low-density amorphous InGaZnO4 (5.24 g/cm³), In atom (neighbours O at 2.12, 2.13, 2.14, 2.17 and 2.20 Å; nearest metal In at 3.23 Å; 3.73 Å from the defect) at an O vacancy (charge +1; the missing O was bonded to 2 Ga and 1 Zn; nearest metals Ga at 1.8 Å, Zn at 2.1 Å, Ga at 2.5 Å, In at 3.4 Å and In at 3.7 Å) by LAK on r2SCAN geometries (remark: not checked against measurements; a learned potential made the glass; the isotropic part lacks core polarization; this form is never the stable one in HSE06) => isotropic ¹¹⁵In hyperfine coupling 32.1 MHz, principal ¹¹⁵In hyperfine value (smallest in size) 30.3 MHz, principal ¹¹⁵In hyperfine value (middle in size) 31.4 MHz, principal ¹¹⁵In hyperfine value (largest in size) 34.5 MHz